r2SCAN+D3(BJ) predicts that the As$_{\mathrm{S}}$ defect (next to 2 Hg and 2 Zn) in monoclinic MgHg$_{3}$Zn$_{2}$S$_{6}$ (magnesium mercury zinc sulfide) in Cm (sublattice concentration 1/18) has a net spin moment of the cell of 0.999 μB and a largest spin moment on one atom of 0.205 μB. r²SCAN predicts that the Fe$_{\mathrm{Mo}}$ defect in tetragonal La$_{2}$MoO$_{6}$ (lanthanum molybdenum oxide) in I4$_{1}$/acd (sublattice concentration 1/4) has a net spin moment of the cell of 2.001 μB and a largest spin moment on one atom of 1.405 μB. HISS gives the Cr$_{\mathrm{V}}$ defect in a sheet of VPdTe$_{4}$ (vanadium palladium telluride) (sublattice concentration 1/6) a net spin moment of the cell of 9.097 μB and a largest spin moment on one atom of 3.120 μB. GGA-PBEsol gives a neutral Mg vacancy in MgB2S4 in I4/m (56-atom cell) (remark: doubtful) a net spin moment of the cell of 0.301 μB and a largest spin moment on one atom of 0.028 μB. rMS-RPBEl gives the Sb$_{\mathrm{Te}}$ defect in rhombohedral K$_{3}$TaSeTe$_{3}$ in R3m (sublattice concentration 1/12) a net spin moment of the cell of 0.999 μB and a largest spin moment on one atom of 0.242 μB. HSE gives the Rb$_{\mathrm{i}}^{0}$ defect in tetragonal Rb$_{3}$PtH$_{5}$ (rubidium platinum hydride) in P4/mbm (calculated in a cell of 36 atoms) (remark: doubtful) a net spin moment of the cell of 0.249 μB and a largest spin moment on one atom of 0.005 μB. DFT-LDA predicts that the S$_{\mathrm{N}}$ defect (site 1 of 2) in orthorhombic CoN$_{2}$O$_{2}$I in Pnma (sublattice concentration 1/16) has a net spin moment of the cell of 1 μB and a largest spin moment on one atom of 0.299 μB. GGA-PBEsol gives the V$_{\mathrm{Ni}}^{0}$ defect in orthorhombic NiTeO$_{4}$ in Imma (calculated in a cell of 24 atoms) (remark: not the ground state) a net spin moment of the cell of 4 μB and a largest spin moment on one atom of 1.520 μB.